Simulation summary

## Be2SeS (P-4m2)
HSE06@PBE results
calculated E_g: 3.3 eV